compound; symmetry; case; functional; remark; specific surface energy [J/m^2]
(001) monoclinic Ca2Pd6Sb surface; C2/m; -; r²SCAN; -; 1.03
(110) cubic Zr6Cu7Zn16 surface; Fm-3m; -; r²SCAN; -; 1.66
(21-30) hexagonal Pt2InBi surface; P-6m2; -; r²SCAN; -; 0.93
(001) tetragonal PrIrAl6 surface; P4/mmm; -; r²SCAN; -; 1.35
Mg2RhIn5; Cmcm; (130) surface; r²SCAN; -; 0.59
(0001) hexagonal Er2CoGa3 surface; P6_3/mmc; -; r²SCAN; -; 1.49
(100) monoclinic GaB15As8P8 surface; C2; -; r²SCAN; may be polar; 1.82
La17BiSc6O36; P1; (01-1) surface; r²SCAN; -; 1.12
PN9S; P21/c; (021) surface; r2SCAN+rVV10; -; 0.11
YIrSi; P213; (520) surface; r²SCAN; -; 1.74
(331) cubic NiIrSi surface; F-43m; non-spin-polarized; r²SCAN; -; 2.27
(102) tetragonal MgHgZn2S4 surface; I-42m; -; r²SCAN; -; 0.48